DFT results

Ba2NbO6Sn in P4/mmm, tetragonal (+1.5% biaxial strain in the (001) plane, other dimensions held) was studied in MACE-MPA-0 (machine-learned potential), where its strain energy E_s equals 5.417 meV/atom and its ⟨σ_∥⟩ (tension positive) equals 3.753 GPa.

Bi2O6SnZn in R3, rhombohedral (+1% uniaxial strain along [11-20]) was studied in PBEsol, where its strain energy E_s equals 0.292 meV/atom and its longitudinal stress in uniaxial tension (+) or compression (−) equals 0.796 GPa.

Within PET-OMat-S (machine-learned potential), CoNiCu in I4mm (-1% biaxial strain in the (100) plane) is found to have a strain energy E_s of 2.295 meV/atom and a ⟨σ_∥⟩ (tension positive) of -3.333 GPa.

In3Ga2AlP6 in Cm (+2% uniaxial strain along [100], other dimensions held) was studied in GFN1-xTB (tight binding), where its strain energy E_s equals 3.781 meV/atom and its longitudinal stress in uniaxial tension (+) or compression (−) equals 2.495 GPa.

FePtNi6 in Fm-3m (+2% biaxial strain in the (111) plane) was studied in EAM (force field), where its strain energy E_s equals 9.903 meV/atom and its ⟨σ_∥⟩ (tension positive) equals 6.779 GPa.

C5Si3Ti2 in P3m1, trigonal (-0.5% uniaxial strain along [0001]) was studied in r2SCAN (remark: doubtful: it includes the strain energy of another functional's geometry), where its strain energy E_s equals 0.697 meV/atom.

Within PBE, CuIn2LiSe4 in I-4, tetragonal (-2.4% biaxial strain in the (001) plane) is found to have a strain energy E_s of 4.666 meV/atom and a ⟨σ_∥⟩ (tension positive) of -1.221 GPa.

Within PET-OMat-S (machine-learned potential), Mg3O4Zn in Pm-3m, cubic (+1% uniaxial strain along [110]) is found to have a strain energy E_s of 0.758 meV/atom and a longitudinal stress in uniaxial tension (+) or compression (−) of 2.491 GPa.